Calculated properties

At the r²SCAN+rVV10 level, the reaction O-H* + O-Si(nPr)(OMe)2* → (O)2Si(nPr)(OMe)* + MeOH (later ligand exchange; following O-H* + Si(nPr)(OMe)3 → O-Si(nPr)(OMe)2* + MeOH; the grafted Si is bonded to one O of the surface) on amorphous SiO2 with 4.1 OH groups per square nanometer (1.45 nm² cell) (remark: one patch of a glass that a learned potential made; the saddle covers only part of the step) shows a ZPE correction to the barrier of -0.12 eV.

At the r²SCAN+rVV10 level, the etch step (*Si)3Si(CH3) + H2O(g) + H2O(g) → (*Si)3Si(OH) + CH4(g) + H2O(g) (H2O replacing CH3, with a second H2O as the proton's relay) on Si(111):CH3 (one CH3 bound to each first-layer Si) (1.15 nm² cell) shows a ZPE correction to E_a (adsorbed state → TS) of -0.07 eV, a ZPE(TS) − ZPE(separated reactants) of 0.05 eV, a change in zero-point energy on co-adsorption of the two molecules before they react of 0.12 eV and a ZPVE term in ΔE_r (sep. reactants → sep. products) of 0.00 eV.

According to r²SCAN+rVV10, the reaction SiH3Cl(g) → SiH3* + Cl* (dissociative adsorption) at the two atoms of one dimer (bare Ge and bare Ge) on Si(001)-(2×1):H surface, apart from the reacting sites (2.36 nm² cell) has a zero-point vibrational energy (ZPVE) correction to the barrier height, measured from the adsorbed state of -0.01 eV, a ΔZPE of the transition state relative to the separated reactants of 0.01 eV, a ΔZPE_ads before reaction of 0.02 eV and a zero-point energy correction to the reaction energy from the separated reactants to the product of 0.01 eV.